DFT results

1. C–F bond scission in CF* to give C* and F* on Ru(0001) at a precoverage of 3.9 O/nm², slab cell with a surface area of 1.02 nm²: r²SCAN+rVV10//rev-vdW-DF2 (remark: the same calculation in rev-vdW-DF2 missed its lab check on clean surfaces' barriers) barrier height from the adsorbed reactant to the transition state 1.15 eV, reverse activation barrier from the separately adsorbed products 1.40 eV, ΔETS relative to the clean surface (gas-phase reference for both) 0.88 eV
2. gas-phase dissociative ionization e⁻ + YCl3(thf) → YCl2(thf) + Cl⁺ + 2 e⁻, thf: tetrahydrofuran: PBE0-D3(BJ)//ωB97X-D3(BJ) (remark: not checked against measurements) thermochemical threshold Eth(0 K) 18.57 eV
3. SiH2Cl2* → SiH2Cl* + Cl* on the Si-terminated Mo3Si(110) surface with 3.7 N(CH3)2/nm² preadsorbed, slab cell with a surface area of 1.35 nm²: r²SCAN+rVV10//rev-vdW-DF2 (remark: not checked against measurements; the layer rearranges into a higher form than its reference, and a lower one may exist; the search may have missed a lower arrangement of the layer) surface reaction energy ΔE, each adsorbate in its own cell 0.17 eV
4. a-InGaZnO (In:Ga:Zn = 10:1:1), O atom (bonded to 3 In at 2.08 to 2.10 Å), defect-free, melt-quenched sample 7: DFT (r2SCAN) (remark: such values missed their lab check; a learned potential made the glass) C_Q(¹⁷O) 4.41 MHz, EFG tensor asymmetry 0.33
5. α-cristobalite SiO2(101) with 4.9 Cl per nm², etch step (*O)3SiCl + HCl(g) → (*O)2SiCl2 + *OH (HCl breaking the Si-O back bond), 1.63 nm² cell: r²SCAN+rVV10 calculated band gap of the thin slab before the reaction step, including surface states 6.80 eV, calculated electronic gap of the thin slab model at the TS geometry, counting surface states 5.48 eV, calculated electronic band gap of the product-adsorbed thin slab, with surface states included 6.47 eV
6. amorphous oxide of Ga and Zn in the atomic ratio 5:1, O atom (of a hydroxyl; neighbours Ga at 1.91 Å (which has 4 O), Ga at 1.94 Å (5 O); H at 0.970 Å; 0.97 Å from the defect) at interstitial H (charge +1; as a hydroxyl; nearest metals Ga at 2.4 Å, Ga at 2.5 Å, Ga at 2.9 Å, Ga at 3.0 Å and Ga at 3.0 Å): HSE06 on r²SCAN geometries (remark: such values missed their lab check; a learned potential made the glass) C_Q(¹⁷O) 8.18 MHz, EFG tensor asymmetry 0.63
7. disilicon dinitride oxide (Si2ON2) (space group Cmc2_1), B substitutional on O (BO): DD-RSH-CAM shortest B–O separation, defect charge +5 1.38 angstrom, magnitude of the B displacement from its lattice site for defect charge +5 3.23 angstrom
8. hydroxylated α-Al2O3(0001), with 15.3 bridging OH per nm², reaction O-H* + O-Zr(OH)3* → (O)2Zr(OH)2* + H2O (condensation; following O-H* + ZrCl4 → O-ZrCl3* + HCl and then O-ZrCl3* + H2O → O-ZrCl2(OH)* + HCl and then O-ZrCl2(OH)* + H2O → O-ZrCl(OH)2* + HCl and then O-ZrCl(OH)2* + H2O → O-Zr(OH)3* + HCl; the grafted Zr is bonded to one O and two OH of the surface), 1.37 nm² cell: r²SCAN+rVV10 highest occupied level of the slab relative to the vacuum level before the reaction -5.91 eV, E_LUMO − E_vac of the slab before reaction -0.87 eV, Δμz per cell at the TS relative to the surface before reaction (z along the outward normal) -0.08 e Å
9. TiO2(101) (anatase, clean surface), F atom (bonded to Ti of the surface; F-surface Ti 1.95 Å) of reacted NF3 (split into NO (with O from the slab, with no bond to the surface) and 3 × F (on Ti)), areal coverage of 0.86 per square nanometer: r²SCAN on r²SCAN+rVV10 geometries (remark: other products may be lower) Q_Bader of F (ground state) -0.60 e
10. Zn4SeS3 (space group P-43m), interstitial B, an ordered alloy: r²SCAN with HSE06 band edges (remark: a lower state may be missing; an unsure finite-size correction; the host's gap may be too narrow) (3+/1+) level relative to the valence band maximum 1.06 eV, (3+/1+) level's depth below the conduction band minimum 1.97 eV
11. germanium (Ge), Al–N complex (AlGe–NGe), minimum-energy configuration at every charge state: hybrid DFT (HSE06) P_min (q = 0), lowest principal value of the elastic dipole tensor Pij (P > 0 for expansion) -12.8 eV, intermediate eigenvalue of the elastic dipole tensor in charge state 0 (positive for lattice expansion) -11.9 eV, maximum eigenvalue of the elastic dipole tensor Pij for q = 0 (positive = expansive) -11.9 eV
12. aqueous conversion of [Mn(C2H8N2)(OH)(H2O)2]⁺ (distorted trigonal bipyramidal, sextet, ligand bound by 2 amine N) to [Mn(C2H8N2)(OH)(H2O)]⁺ (tetrahedral, sextet, ligand bound by 2 amine N), balanced by liquid water; ligand, in any protonation state: ethylenediamine: ωB97M-V/SMD//B3LYP-D4 with no outer waters (remark: not checked against measurements) ΔG⦵ at 25 °C 9.7 kJ/mol